Simulation summary

hydroxylated α-Al2O3(0001), with 15.3 bridging OH per nm², C atom (bonded to O and 2 C; one of 6 alike) of intact adsorbed In(acac)3, coverage 0.73 per nm² by HSE06 ΔSCF on r2SCAN+rVV10 geometries (remark: not checked against measurements; less sure, as electrons probably drifted into a level that the hole pulls down) => core-level C 1s binding-energy shift (relative to C bonded to O and 2 C in gaseous In(acac)3) -0.84 eV
m-ZrO2(-111)-supported Ir_6 cluster (bare support), lowest-energy geometry found, no chemical reaction with the support by rev-vdW-DF2 (remark: the same calculation in r2SCAN+rVV10 missed its lab check; rests on an intact structure that is metastable against reacting with the surface) => binding energy per atom against isolated adatoms (positive if bound) 2.08 eV, energy to detach one atom as an isolated adatom 2.35 eV, energy to split into adsorbed clusters of 4 and 2 atoms 2.70 eV, energy to split into adsorbed clusters of 3 and 3 atoms 2.48 eV